crystal & symmetry & case & method & RMS displacement of Te along one axis at 298 K (r2SCAN+rVV10) [angstrom] \\
\hline
MgCd4Te5 & I-4, No. 82 & element: Te & r²SCAN+rVV10, harmonic & 0.14 \\
chalcopyrite CuGaTe2 & - & - & r²SCAN+rVV10, harmonic & 0.1001 \\